First-principles data

Within rev-vdW-DF2, the SiH$_3$OC(CH$_3$)(CHC(CH$_3$)(O)) surface species on (011)-oriented, Si-terminated PtSi (axes chosen so that b < a < c) (remark: this method missed its lab check on binding energies; a lower, chelated state may have been missed) is found to have a harmonic Gibbs free energy of adsorption at 10 Pa and 200 °C of -1.04 eV, a harmonic Gibbs free energy of adsorption at 10 Pa and 300 °C of -0.74 eV and a harmonic Gibbs free energy of adsorption at 10 Pa and 400 °C of -0.44 eV.
the CoCl$_2$ adsorbate on the Al/Co-terminated CoAl(110) facet was studied in r²SCAN+rVV10//rev-vdW-DF2 (remark: the same calculation in rev-vdW-DF2 missed its lab check on binding energies; the energy of spin polarization is rev-vdW-DF2's; the slab's lower magnetic state isn't used), where its harmonic Gibbs free energy of adsorption at 10 Pa and 200 °C equals -1.09 eV, its harmonic Gibbs free energy of adsorption at 10 Pa and 300 °C equals -0.82 eV and its harmonic Gibbs free energy of adsorption at 10 Pa and 400 °C equals -0.55 eV.
Mo(111) with adsorbed AlBr was studied in RPBE//rev-vdW-DF2 (remark: the same calculation in rev-vdW-DF2 missed its lab check on binding energies; some starts fell apart, so it may be short-lived), where its harmonic Gibbs free energy of adsorption at 10 Pa and 200 °C equals -1.92 eV, its harmonic Gibbs free energy of adsorption at 10 Pa and 300 °C equals -1.68 eV and its harmonic Gibbs free energy of adsorption at 10 Pa and 400 °C equals -1.44 eV.
Within optB88-vdW//rev-vdW-DF2, the AlBr$_3$ adsorbate on the Al/Sc-terminated Al$_3$Sc(111) facet (remark: the same calculation in rev-vdW-DF2 missed its lab check on binding energies) is found to have a harmonic Gibbs free energy of adsorption at 10 Pa and 200 °C of -0.82 eV, a harmonic Gibbs free energy of adsorption at 10 Pa and 300 °C of -0.57 eV and a harmonic Gibbs free energy of adsorption at 10 Pa and 400 °C of -0.33 eV.
Within RPBE//rev-vdW-DF2, W(110) with adsorbed CH$_3$C(CH$_3$)NH (remark: the same calculation in rev-vdW-DF2 missed its lab check on binding energies) is found to have a harmonic Gibbs free energy of adsorption at 10 Pa and 200 °C of 0.37 eV, a harmonic Gibbs free energy of adsorption at 10 Pa and 300 °C of 0.66 eV and a harmonic Gibbs free energy of adsorption at 10 Pa and 400 °C of 0.95 eV.
Within optB88-vdW//rev-vdW-DF2, CpH on Ir(211) (remark: the same calculation in rev-vdW-DF2 missed its lab check on binding energies) is found to have a harmonic Gibbs free energy of adsorption at 10 Pa and 200 °C of -1.79 eV, a harmonic Gibbs free energy of adsorption at 10 Pa and 300 °C of -1.51 eV and a harmonic Gibbs free energy of adsorption at 10 Pa and 400 °C of -1.23 eV.
Within r²SCAN+rVV10//rev-vdW-DF2, Cu(iPr-amd) adsorbed on Cu(111) (iPr-amd: N,N'-diisopropylacetamidinate) (remark: the same calculation in rev-vdW-DF2 missed its lab check on binding energies) is found to have a harmonic Gibbs free energy of adsorption at 10 Pa and 200 °C of -2.02 eV, a harmonic Gibbs free energy of adsorption at 10 Pa and 300 °C of -1.71 eV and a harmonic Gibbs free energy of adsorption at 10 Pa and 400 °C of -1.40 eV.
Within r²SCAN+rVV10//rev-vdW-DF2, Ru(10$\bar{1}$5) with adsorbed CH$_3$CH$_2$CHCH$_2$ (remark: the same calculation in rev-vdW-DF2 missed its lab check on binding energies) is found to have a harmonic Gibbs free energy of adsorption at 10 Pa and 200 °C of -1.04 eV, a harmonic Gibbs free energy of adsorption at 10 Pa and 300 °C of -0.76 eV and a harmonic Gibbs free energy of adsorption at 10 Pa and 400 °C of -0.49 eV.
CH$_4$/MoSi$_2$(10$\bar{1}$1) (hexagonal phase, Si termination) was studied in optB88-vdW//rev-vdW-DF2 (remark: the same calculation in rev-vdW-DF2 missed its lab check on binding energies), where its harmonic Gibbs free energy of adsorption at 10 Pa and 200 °C equals 0.61 eV, its harmonic Gibbs free energy of adsorption at 10 Pa and 300 °C equals 0.76 eV and its harmonic Gibbs free energy of adsorption at 10 Pa and 400 °C equals 0.91 eV.
Within optB88-vdW//rev-vdW-DF2, the C$_2$H$_2$ adsorbate on the Al/Rh-terminated RhAl(110) facet (remark: the same calculation in rev-vdW-DF2 missed its lab check on binding energies) is found to have a harmonic Gibbs free energy of adsorption at 10 Pa and 200 °C of -0.99 eV, a harmonic Gibbs free energy of adsorption at 10 Pa and 300 °C of -0.73 eV and a harmonic Gibbs free energy of adsorption at 10 Pa and 400 °C of -0.47 eV.
Pt(acac)2 adsorbed on the Pt(111) surface (acac: acetylacetonate) was studied in optB88-vdW//rev-vdW-DF2 (remark: the same calculation in rev-vdW-DF2 missed its lab check on binding energies), where its harmonic Gibbs free energy of adsorption at 10 Pa and 200 °C equals -1.00 eV, its harmonic Gibbs free energy of adsorption at 10 Pa and 300 °C equals -0.66 eV and its harmonic Gibbs free energy of adsorption at 10 Pa and 400 °C equals -0.33 eV.
SiH3OC(CH3)(CHC(CH3)(O)) adsorbed on Rh(211) was studied in r²SCAN+rVV10//rev-vdW-DF2 (remark: the same calculation in rev-vdW-DF2 missed its lab check on binding energies; a lower, chelated state may have been missed; the slab's lower magnetic state isn't used), where its harmonic Gibbs free energy of adsorption at 10 Pa and 200 °C equals -1.40 eV, its harmonic Gibbs free energy of adsorption at 10 Pa and 300 °C equals -1.11 eV and its harmonic Gibbs free energy of adsorption at 10 Pa and 400 °C equals -0.81 eV.
NO adsorbed on Co/Si-terminated CoSi(100) was studied in RPBE//rev-vdW-DF2 (remark: the same calculation in rev-vdW-DF2 missed its lab check on binding energies), where its harmonic Gibbs free energy of adsorption at 10 Pa and 200 °C equals -0.89 eV, its harmonic Gibbs free energy of adsorption at 10 Pa and 300 °C equals -0.66 eV and its harmonic Gibbs free energy of adsorption at 10 Pa and 400 °C equals -0.43 eV.
Within r²SCAN+rVV10//rev-vdW-DF2, TiI4/C49-TiSi2(021) (Si-terminated, a < c < b) (remark: the same calculation in rev-vdW-DF2 missed its lab check on binding energies; the surface itself rearranges) is found to have a harmonic Gibbs free energy of adsorption at 10 Pa and 200 °C of -0.63 eV, a harmonic Gibbs free energy of adsorption at 10 Pa and 300 °C of -0.35 eV and a harmonic Gibbs free energy of adsorption at 10 Pa and 400 °C of -0.07 eV.
HN(CH$_3$)$_2$ adsorbed on δ-Ni$_2$Si(100) (b < a < c setting) with Ni termination was studied in optB88-vdW//rev-vdW-DF2 (remark: the same calculation in rev-vdW-DF2 missed its lab check on binding energies), where its harmonic Gibbs free energy of adsorption at 10 Pa and 200 °C equals -0.27 eV, its harmonic Gibbs free energy of adsorption at 10 Pa and 300 °C equals -0.02 eV and its harmonic Gibbs free energy of adsorption at 10 Pa and 400 °C equals 0.23 eV.
Within optB88-vdW//rev-vdW-DF2, adsorbed SiF$_2$I$_2$ on Si-terminated NbSi$_2$(10$\bar{1}$2) (remark: the same calculation in rev-vdW-DF2 missed its lab check on binding energies) is found to have a harmonic Gibbs free energy of adsorption at 10 Pa and 200 °C of 0.71 eV, a harmonic Gibbs free energy of adsorption at 10 Pa and 300 °C of 0.96 eV and a harmonic Gibbs free energy of adsorption at 10 Pa and 400 °C of 1.22 eV.
SiH$_4$ on CsCl-type RuSi(110) terminated by both Ru and Si was studied in RPBE//rev-vdW-DF2 (remark: the same calculation in rev-vdW-DF2 missed its lab check on binding energies; some starts fell apart, so it may be short-lived), where its harmonic Gibbs free energy of adsorption at 10 Pa and 200 °C equals 0.20 eV, its harmonic Gibbs free energy of adsorption at 10 Pa and 300 °C equals 0.43 eV and its harmonic Gibbs free energy of adsorption at 10 Pa and 400 °C equals 0.67 eV.
Within optB88-vdW//rev-vdW-DF2, Al(CH$_3$)BrCl on Al-terminated γ-TiAl(110) (remark: the same calculation in rev-vdW-DF2 missed its lab check on binding energies) is found to have a harmonic Gibbs free energy of adsorption at 10 Pa and 200 °C of -0.42 eV, a harmonic Gibbs free energy of adsorption at 10 Pa and 300 °C of -0.15 eV and a harmonic Gibbs free energy of adsorption at 10 Pa and 400 °C of 0.12 eV.
CH$_3$CHNCH$_3$ on the Al-terminated (001) surface of θ-phase CuAl$_2$ was studied in RPBE//rev-vdW-DF2 (remark: the same calculation in rev-vdW-DF2 missed its lab check on binding energies), where its harmonic Gibbs free energy of adsorption at 10 Pa and 200 °C equals 0.26 eV, its harmonic Gibbs free energy of adsorption at 10 Pa and 300 °C equals 0.55 eV and its harmonic Gibbs free energy of adsorption at 10 Pa and 400 °C equals 0.83 eV.
adsorbed HBr on Al-terminated Al$_3$Ti(110) was studied in rev-vdW-DF2 (remark: this method missed its lab check on binding energies), where its harmonic Gibbs free energy of adsorption at 10 Pa and 200 °C equals 0.71 eV, its harmonic Gibbs free energy of adsorption at 10 Pa and 300 °C equals 0.91 eV and its harmonic Gibbs free energy of adsorption at 10 Pa and 400 °C equals 1.11 eV.
Within optB88-vdW//rev-vdW-DF2, C2H4 adsorbed on Si-terminated TiSi(210) (axes b < c < a) (remark: the same calculation in rev-vdW-DF2 missed its lab check on binding energies) is found to have a harmonic Gibbs free energy of adsorption at 10 Pa and 200 °C of 0.47 eV, a harmonic Gibbs free energy of adsorption at 10 Pa and 300 °C of 0.72 eV and a harmonic Gibbs free energy of adsorption at 10 Pa and 400 °C of 0.97 eV.
Within RPBE//rev-vdW-DF2, the HCHO adsorbate on the N/Ti-terminated TiN(100) facet (remark: the same calculation in rev-vdW-DF2 missed its lab check on binding energies) is found to have a harmonic Gibbs free energy of adsorption at 10 Pa and 200 °C of 0.59 eV, a harmonic Gibbs free energy of adsorption at 10 Pa and 300 °C of 0.84 eV and a harmonic Gibbs free energy of adsorption at 10 Pa and 400 °C of 1.10 eV.
Within optB88-vdW//rev-vdW-DF2, CH3CH(CH3)NCCH2 adsorbed on Si-terminated NiSi2(111) (remark: the same calculation in rev-vdW-DF2 missed its lab check on binding energies) is found to have a harmonic Gibbs free energy of adsorption at 10 Pa and 200 °C of -0.73 eV, a harmonic Gibbs free energy of adsorption at 10 Pa and 300 °C of -0.42 eV and a harmonic Gibbs free energy of adsorption at 10 Pa and 400 °C of -0.11 eV.
the SiO adsorbate on the Al/Ni-terminated NiAl(110) facet was studied in RPBE//rev-vdW-DF2 (remark: the same calculation in rev-vdW-DF2 missed its lab check on binding energies), where its harmonic Gibbs free energy of adsorption at 10 Pa and 200 °C equals -0.44 eV, its harmonic Gibbs free energy of adsorption at 10 Pa and 300 °C equals -0.20 eV and its harmonic Gibbs free energy of adsorption at 10 Pa and 400 °C equals 0.04 eV.